Simulation summary

Formula; Space group; Theory; Density of states within about 0.2 eV of the Fermi energy [states/eV per atom]
TaWSe2Te2; P3m1, trigonal; PBE+D3(BJ); 0.536